First-principles data

The reaction Ru(tmm)(CO)3 → Ru(tmm)(CO)2* + CO (Ru(tmm)(CO)3 = tricarbonyl(trimethylenemethane)ruthenium) at a full inhibitor layer of butanethiol (bound by BuSH + F* → C4H9S* + HF; 4.2 per nm²), less one molecule per cell, on HfO2 (amorphous, 6.7 surface F per nm²) (simulation cell cross-section 1.19 nm²) was studied in rev-vdW-DF2//r2SCAN+rVV10 (remark: not checked against measurements; one patch of a glass that a learned potential made; the slab has a lower form), where its transition-state energy referenced to the reactants at infinite separation equals 1.24 eV, its transition-state energy relative to the adsorbed state equals 1.88 eV, its shift of the transition-state energy by the inhibitor, inhibited less uninhibited surface, each at its best site equals 0.34 eV, its final-state energy with products adsorbed, relative to reactants at infinite separation equals 1.10 eV and its reaction energy from the separated reactants to the separated products equals 1.11 eV. TiBr4 adsorbed on a full inhibitor layer of aniline (bound by aniline → C6H6N* + ½ H2; 4.5 per nm²), less one molecule per cell, on bare TiN(100) surface (simulation cell cross-section 1.78 nm²) was studied in transition-state theory on rev-vdW-DF2//r2SCAN+rVV10 (remark: not checked against measurements; with estimated vibrations), where its log10 of the rate coefficient for molecular desorption in s⁻¹ at 250 °C equals 12.9. The reaction Mo(CO)3(cht·H)* + H2 → MoH(CO)3* + cht·H2 on amorphous WO3 with 4.1 OH per nm² (a model of tungsten's native oxide), carrying the product of O-H* + Mo(cht)(CO)3 → O-Mo(CO)3(cht·H)* (1.46 nm² periodic slab, gas held at 10 Pa) was studied in transition-state theory on optB88-vdW//r2SCAN+rVV10 (remark: not checked against measurements; a higher saddle may lie on the way; one patch of a glass that a learned potential made; the precursor's own reaction is doubtful), where its Arrhenius activation energy at 250 °C, relative to the adsorbed state equals 1.25 eV, its log k (base 10, k in s⁻¹) for the surface reaction from the adsorbed state at 250 °C equals -2.2 and its log10 of the reaction probability at 250 °C equals -14.1. TiBr4 adsorbed on a full inhibitor layer of butanethiol (bound by BuSH → C4H9S* + ½ H2; 5.7 per nm²) on bare (0001) face of ruthenium (simulation cell cross-section 1.57 nm²) was studied in transition-state theory on rev-vdW-DF2//r2SCAN+rVV10 (remark: not checked against measurements; with estimated vibrations), where its Arrhenius E_des for intact molecular desorption at 400 °C equals 0.50 eV, its log10 of the rate coefficient for molecular desorption in s⁻¹ at 250 °C equals 11.9 and its log10 of the rate coefficient for molecular desorption in s⁻¹ at 400 °C equals 13.0. The reaction O-H* + Ru(acac)3 → O-Ru(acac)2* + Hacac (Ru(acac)3 = tris(acetylacetonato)ruthenium) on disordered RuO2/Ru(0001) with 3.8 OH nm⁻², a stand-in for ruthenium's native oxide (1.57 nm² periodic slab, gas held at 10 Pa) was studied in transition-state theory on optB88-vdW//r2SCAN+rVV10 (remark: not checked against measurements; its electronic state is in doubt; one patch of a glass that a learned potential made), where its E_a,des of the gaseous product at 250 °C (Arrhenius) equals 1.35 eV and its common logarithm of k_des in s⁻¹ for the volatile product at 250 °C equals 5.7. The reaction Al(iBu)3 → C12H26Al* + H* (by C-H scission; Al(iBu)3 = triisobutylaluminium) at a full inhibitor layer of aniline (bound by aniline → C6H6N* + ½ H2; 2.7 per nm²) on bare (110) face of tungsten (1.48 nm² periodic slab, gas held at 10 Pa) was studied in transition-state theory on rev-vdW-DF2//r2SCAN+rVV10 (remark: not checked against measurements; with estimated vibrations), where its log k (base 10, k in s⁻¹) for the surface reaction from the adsorbed state at 250 °C equals -3.2. Within transition-state theory on optB88-vdW//r2SCAN+rVV10, the reaction O-H* + Hf(NMe2)4 → O-Hf(NMe2)3* + HNMe2 (Hf(NMe2)4 = tetrakis(dimethylamido)hafnium) at a full inhibitor layer of (dimethylamino)dimethyl(octyl)silane (bound by SiMe2(nOct)(NMe2) + H* → SiC10H23* + C2H7N; 2.8 per nm²) on amorphous SiO2 surface with an OH density of 4.1 nm⁻² (1.45 nm² periodic slab, gas held at 10 Pa) (remark: not checked against measurements; a higher saddle may lie on the way; an unconfirmed saddle; one patch of a glass that a learned potential made; the separated products may be too high; the slab has a lower form; with estimated vibrations) is found to have a base-10 logarithm of the per-site net rate in s⁻¹ at 150 °C, assuming no competing reactions of -24.2, a base-10 logarithm of the per-site net rate in s⁻¹ at 250 °C, assuming no competing reactions of -20.6 and a base-10 logarithm of the per-site net rate in s⁻¹ at 350 °C, assuming no competing reactions of -18.1. H2 adsorbed on a full inhibitor layer of trimethoxy(propyl)silane (bound by Si(nPr)(OMe)3 → SiC6H15O3* + ½ H2; 1.8 per nm²) on bare Pt(111) (1.67 nm² cell, gas at 10 Pa) was studied in transition-state theory on optB88-vdW//r2SCAN+rVV10 (remark: r2SCAN+rVV10 missed its lab check on layers' densities and losses), where its log10 of the equilibrium fractional coverage by the intact molecule at 250 °C, ignoring reactions equals -8.2. The reaction Hf(NMe2)4 → C8H23HfN4* + H* (by C-H scission; Hf(NMe2)4 = tetrakis(dimethylamido)hafnium) at a full inhibitor layer of aniline (bound by aniline → aniline*; 1.3 per nm²) on bare Ir(111) (1.59 nm² cell, gas at 10 Pa) was studied in transition-state theory on rev-vdW-DF2//r2SCAN+rVV10 (remark: not checked against measurements; an unconfirmed saddle; assumes that the H is carried off; with estimated vibrations), where its base-10 logarithm of the per-site net rate in s⁻¹ at 150 °C, assuming no competing reactions equals -2.8, its base-10 logarithm of the per-site net rate in s⁻¹ at 250 °C, assuming no competing reactions equals -3.7 and its base-10 logarithm of the per-site net rate in s⁻¹ at 350 °C, assuming no competing reactions equals -4.3. The reaction O-H* + Ru(tmm)(CO)3 → O-Ru(CO)3(tmm·H)* (Ru(tmm)(CO)3 = tricarbonyl(trimethylenemethane)ruthenium) on (0001)-oriented hexagonal La2O3 with a hydroxyl-terminated surface carrying 10.0 OH sites per nm² (simulation cell cross-section 1.20 nm²) was studied in HSE06-D3(BJ)//r2SCAN+rVV10 (remark: r2SCAN+rVV10 missed its lab check on barriers; the saddle may be that of another motion; the slab has a lower form; the surface has many forms, and lower ones may exist), where its transition-state energy referenced to the reactants at infinite separation equals 0.12 eV. The reaction [C4H7O]* + MoCl5 → Cl* + [C4H7O]MoCl4* at a full inhibitor layer of butanal (bound by butanal → C4H7O* + ½ H2; 6.1 per nm²), less one molecule per cell, on bare Co(0001) (1.47 nm² cell) was studied in rev-vdW-DF2//r2SCAN+rVV10 (remark: not checked against measurements; the reference layer relaxed to a lower form), where its final-state energy with products adsorbed, relative to reactants at infinite separation equals -0.98 eV. Within transition-state theory on ωB97M-V//r2SCAN+rVV10, the reaction O-[C10H23Si]* + MoO2Cl2 → O-MoOCl2(O[C10H23Si])* at a full inhibitor layer of (dimethylamino)dimethyl(octyl)silane (bound by SiMe2(nOct)(NMe2) + H* → SiC10H23* + C2H7N; 2.7 per nm²) on amorphous Al2O3 with 7.2 OH per nm² (1.11 nm² cell, gas at 10 Pa) (remark: not checked against measurements; an unconfirmed saddle; one patch of a glass that a learned potential made; the slab has a lower form; with estimated vibrations) is found to have a log k (base 10, k in s⁻¹) for the surface reaction from the adsorbed state at 400 °C of 1.2. Within r2SCAN+rVV10, the reaction Ru(Et-chd)* + H2 → Ru(H2)* + Et-chd (with the co-reactant's H-H bond parted) on amorphous Ta2O5 with 4.7 OH per nm², carrying the product of Ru(PhEt)(Et-chd) → RuC8H12* + C8H10* (and then C8H10 leaves to the gas) (simulation cell cross-section 1.27 nm²) (remark: not checked against measurements; a barrierless path may exist; a higher saddle may lie on the way; a lower path may exist; one patch of a glass that a learned potential made; the precursor's own reaction is doubtful; the slab has a lower form) is found to have a transition-state energy referenced to the reactants at infinite separation of 1.13 eV. Within transition-state theory on r2SCAN+rVV10, the reaction C12H28NSi* → CH2* + C11H26NSi* at a full inhibitor layer of (dimethylamino)dimethyl(octyl)silane (bound by SiMe2(nOct)(NMe2) → SiC12H28N* + ½ H2; 1.3 per nm²) on bare (111) face of copper (simulation cell cross-section 1.48 nm²) (remark: this method missed its lab check on layers' densities and losses; counts from a higher form of the layer; faster ways of decomposing weren't searched; no saddle was found; the product can fall back, so it assumes a further step that takes 1 s; the products may lie far above their lowest places; with estimated vibrations) is found to have a base-10 logarithm of the per-site net rate in s⁻¹ at 150 °C, assuming no competing reactions of -17.4, a base-10 logarithm of the per-site net rate in s⁻¹ at 250 °C, assuming no competing reactions of -14.0, a base-10 logarithm of the per-site net rate in s⁻¹ at 350 °C, assuming no competing reactions of -11.8 and a base-10 logarithm of the per-site net rate in s⁻¹ at 450 °C, assuming no competing reactions of -10.2. Within r2SCAN+rVV10, MoOCl4 adsorbed on bare Rh(111) (0.99 nm² cell) (remark: a lower, reacted state exists; r2SCAN+rVV10's magnetism here may be an artefact) is found to have an adsorption-induced change in cell dipole moment, positive with the positive end outward of -0.16 e Å, a work function change upon adsorption of 0.28 eV, a zero-point vibrational energy correction to E_ads of -0.01 eV and a harmonic adsorption entropy at 250 °C and 1 bar of -176 J/(mol K). The reaction [C9H21NO3Si]H* + Ru(EtCp)2 → [C9H21NO3Si]Ru(EtCp)* + EtCpH (Ru(EtCp)2 = bis(ethylcyclopentadienyl)ruthenium) at a full inhibitor layer of (3-aminopropyl)triethoxysilane (bound by APTES → SiC9H22NO3* + H*; 1.7 per nm²) on amorphous Si3N4 with 4.3×10¹⁴ cm⁻² NH2 and 4.3×10¹⁴ cm⁻² NH (1.16 nm² periodic slab, gas held at 10 Pa) was studied in transition-state theory on ωB97M-V//r2SCAN+rVV10 (remark: not checked against measurements; a spectator ligand has slipped on or left its metal; an unconfirmed saddle; its edge-sharing tetrahedra may be unusually reactive; one patch of a glass that a learned potential made; the reference layer relaxed to a lower form; the separated products may be too high; the slab has a lower form; with estimated vibrations), where its base-10 logarithm of the per-site net rate in s⁻¹ at 150 °C, assuming no competing reactions equals -39.8, its base-10 logarithm of the per-site net rate in s⁻¹ at 250 °C, assuming no competing reactions equals -32.5 and its base-10 logarithm of the per-site net rate in s⁻¹ at 350 °C, assuming no competing reactions equals -27.4. Within transition-state theory on r2SCAN+rVV10, the reaction MoO2Cl2 → MoOCl2* + O* at a full inhibitor layer of CF3C2H4SH (bound by CF3C2H4SH → C3H4SF3* + ½ H2; 5.9 per nm²) on bare (110) face of molybdenum (1.54 nm² periodic slab, gas held at 10 Pa) (remark: not checked against measurements; from a constrained structure, not a true saddle; the top may be a constrained point on the way into the layer; with estimated vibrations) is found to have a log10(A / s⁻¹) for the reaction from the adsorbed state at 400 °C of 11.8 and a log k (base 10, k in s⁻¹) for the surface reaction from the adsorbed state at 400 °C of -17.2. Within HSE06-D3(BJ)//r2SCAN+rVV10, the reaction O-H* + Ru(cymene)(chd) → O-Ru(cymene)(chd·H)* (Ru(cymene)(chd) = (1,3-cyclohexadiene)(p-cymene)ruthenium) on amorphous MoO3 with 4.1 × 10¹⁴ OH/cm² (model of Mo native oxide) (simulation cell cross-section 1.46 nm²) (remark: not checked against measurements; one patch of a glass that a learned potential made) is found to have a ΔE_r for forming the adsorbed products from the non-interacting reactants, with the surface annealed of -1.25 eV. Within transition-state theory on HSE06-D3(BJ)//r2SCAN+rVV10, the reaction C2H5O* + H2O → EtOH + OH* at a full inhibitor layer of ethanol (bound by EtOH + OH* → C2H5O* + H2O; 5.7 per nm²) on wurtzite CoO(0001) with 5.7 bridging OH per nm² (a model of cobalt's native oxide) (1.40 nm² cell, gas at 10 Pa) (remark: r2SCAN+rVV10 missed its lab check on layers' densities and losses; includes a rearrangement of the surface; the loss may only thin the layer; the reference surface relaxed to a lower form) is found to have a base-10 logarithm of the per-site net rate in s⁻¹ at 150 °C, assuming no competing reactions of 1.9, a base-10 logarithm of the per-site net rate in s⁻¹ at 250 °C, assuming no competing reactions of 1.6, a base-10 logarithm of the per-site net rate in s⁻¹ at 350 °C, assuming no competing reactions of 1.5 and a base-10 logarithm of the per-site net rate in s⁻¹ at 450 °C, assuming no competing reactions of 1.3. H2 adsorbed on AlN(0001), with NH2 on three in four of the top Al atoms and NH3 on the rest, carrying the product of N-H* + Mo(NMe2)4 → N-Mo(NMe2)3* + HNMe2 (simulation cell cross-section 1.00 nm²) was studied in rev-vdW-DF2//r2SCAN+rVV10 (remark: not checked against measurements; its electronic state is in doubt; the polar slab has an unscreened field; the precursor's own reaction is doubtful; the reference surface relaxed to a lower form), where its adsorption energy for molecular (undissociated) adsorption, negative if favourable equals -0.10 eV. The reaction RuCp2 → Ru(C5H5)* + C5H5* (RuCp2 = bis(cyclopentadienyl)ruthenium) on amorphous InGaZnO4 surface with an OH density of 6.9 nm⁻² (simulation cell cross-section 1.16 nm²) was studied in r2SCAN+rVV10 (remark: not checked against measurements; one patch of a glass that a learned potential made; other bonds change too; the slab has a lower form), where its final-state energy with products adsorbed, relative to reactants at infinite separation equals 1.04 eV. The initial uptake of trichloro(cyclopentadienyl)hafnium with no inhibitor on disordered RuO2 layer with 3.8 OH per nm² on Ru(0001), modelling ruthenium's native oxide, vs. non-crystalline SiO2 with 4.1 OH per nm² (10 Pa precursor partial pressure) was studied in transition-state theory on optB88-vdW//r2SCAN+rVV10 (no better than guessing on published processes) (remark: r2SCAN+rVV10 missed its lab check on sticking probabilities; first steps on ideal surfaces, not a film's selectivity; one patch of a glass that a learned potential made; the slab has a lower form; this approach missed its lab check on selectivity; uptake on SiO2 may be too low; uptake on oxidised Ru may be too high), where its log10(rate on oxidised Ru / rate on SiO2) at 150 °C equals 0.2, its log10(rate on oxidised Ru / rate on SiO2) at 250 °C equals 1.0 and its log10(rate on oxidised Ru / rate on SiO2) at 350 °C equals 1.8. Within transition-state theory on rev-vdW-DF2//r2SCAN+rVV10, the reaction HfCl4 → HfCl3* + Cl* at a full inhibitor layer of butanethiol (bound by BuSH → C4H9S* + H*; 3.6 per nm²), less one molecule per cell, on pristine Si–Co–Si trilayer-terminated CoSi2(111) (1.10 nm² periodic slab, gas held at 10 Pa) (remark: not checked against measurements; from a constrained structure, not a true saddle; the product can fall back, so it assumes a further step that takes 1 s; the top may be a constrained point on the way into the layer; with estimated vibrations) is found to have a base-10 logarithm of the per-site net rate in s⁻¹ at 150 °C, assuming no competing reactions of -6.0, a base-10 logarithm of the per-site net rate in s⁻¹ at 250 °C, assuming no competing reactions of -7.3 and a base-10 logarithm of the per-site net rate in s⁻¹ at 350 °C, assuming no competing reactions of -8.2.